PET-OMat-S (machine-learned potential) gives Ag1 F1 in P6_3/mmc (biaxial ε_∥ = +2.4%, (0001) plane) (remark: without LO-TO splitting) a highest Γ-point phonon frequency of 285 cm^-1. r2SCAN gives Ge3 O8 Ti1 in Pmmm (remark: without LO-TO splitting) a highest Γ-point phonon frequency of 851 cm^-1. PET-MAD-S 1.6 (machine-learned potential) gives Al3 As7 Ga2 In2 in R3m (remark: without LO-TO splitting) a highest Γ-point phonon frequency of 378 cm^-1. r2SCAN predicts that Ga1 P1 S1 Se3 in P1 (remark: without LO-TO splitting) has a highest Γ-point phonon frequency of 507 cm^-1. PET-OMat-S (machine-learned potential) gives Bi1 S4 Sb3 Sc4 in I4mm (remark: without LO-TO splitting) a highest Γ-point phonon frequency of 292 cm^-1. PBEsol gives C1 Co1 Mg1 Ni2 in P4/mmm (remark: without LO-TO splitting) a highest Γ-point phonon frequency of 666 cm^-1. SevenNet-0 (machine-learned potential) predicts that Al1 As2 In4 Sb3 in Imm2 (remark: without LO-TO splitting) has a highest Γ-point phonon frequency of 282 cm^-1. r2SCAN gives Lu2 Mn3 Ni1 Si4 in C222 (remark: doubtful; without LO-TO splitting) a highest Γ-point phonon frequency of 444 cm^-1. PBEsol gives Pd in R-3m (remark: without LO-TO splitting) a highest Γ-point phonon frequency of 204 cm^-1. PBEsol predicts that Ag3 Zr1 in P6_3/mmc (remark: without LO-TO splitting) has a highest Γ-point phonon frequency of 184 cm^-1. PBEsol gives Cd4 Mg1 S2 Se3 in R3m (remark: without LO-TO splitting) a highest Γ-point phonon frequency of 312 cm^-1. HISS gives Ir4 P4 S1 Te3 in R3 (biaxial ε_∥ = +3%, (0001) plane) (remark: without LO-TO splitting) a highest Γ-point phonon frequency of 427 cm^-1.